- Sr3BiAs (Pmmn): HSE06 + spin-orbit coupling Seebeck coefficient at zero doping and 600 K with 1/τ(E) ∝ DOS(E) -649 μV/K, Seebeck coefficient at zero doping and 900 K with 1/τ(E) ∝ DOS(E) -394 μV/K
- ordered Cd₀.₂Zn₀.₈Te₀.₈S₀.₂ (Imm2): HSE06 + spin-orbit coupling Seebeck coefficient at zero doping and 900 K with 1/τ(E) ∝ DOS(E) -990 μV/K